Formula	Symmetry	Functional	Remark	Result
tetragonal Ba₃SiO₅(110) covered by TiO₂(101) [I4₁/amd]	-	r2SCAN+rVV10 with HSE06 band edges	-	valence offset (film less substrate) -0.900 eV; conduction offset (film less substrate) -2.25 eV
GaMo on a-ZrO₂	-	r2SCAN with HSE06 band edges	a learned potential made the glass; doubtful	hole barrier 3.94 eV
trigonal AgScSe₂(101̄2) covered by rhombohedral LaCuO₂(011̄2)	-	r2SCAN+rVV10 with HSE06 band edges	-	valence offset (film less substrate) -1.59 eV; conduction offset (film less substrate) 0.875 eV
tetragonal TaMoN(001)/cubic TbNiSb(110) interface	-	r2SCAN+rVV10	-	shortest distance across 1.92 Å; interface dipole -1.05 eV
P63/mmc Hf(0001) on Fm-3m Na2Te(111)	-	r2SCAN+rVV10 with HSE06 band edges	this method failed a lab check: a barrier's change between two metals on one substrate	electron barrier 0.159 eV; hole barrier 2.56 eV
Zn₃BeSe₄	#215	derived from HSE06 and from an estimate of the branch point (r2SCAN)	-	shifted height of the branch point above the conduction-band bottom -1.394 eV
1L-PtTeSe/1L-WSSe	-	HSE06 with r2SCAN's spin-orbit shift	-	computed lower sheet's gap 1.90 eV; computed upper sheet's gap 1.13 eV
Fd-3m Ca2Ta2O7(110) on R3m GeTe(11-20), fit 2	-	r2SCAN+rVV10	-	work of separation 0.404 J/m²; shortest distance across 1.91 Å; interface dipole -0.903 eV
cubic SrN₂O₆(111)/rhombohedral Bi₂Se₃(0001) interface	-	r2SCAN+rVV10	-	work of separation 0.163 J/m²; shortest distance across 3.14 Å; interface dipole 0.163 eV
I41/amd Mo2N(101) on F-43m BP(110)	-	r2SCAN+rVV10	this method failed a lab check: work of separation	work of separation 3.71 J/m²
cubic Xe(111) covered by rhombohedral CaSnF₆(011̄2)	-	r2SCAN+rVV10 with HSE06 band edges	-	valence offset (film less substrate) -3.47 eV; conduction offset (film less substrate) -2.47 eV
fcc Al(111)/trigonal Sc₂C(0001) interface	-	r2SCAN+rVV10	-	work of separation 2.44 J/m²; shortest distance across 2.85 Å; contact potential -0.0323 eV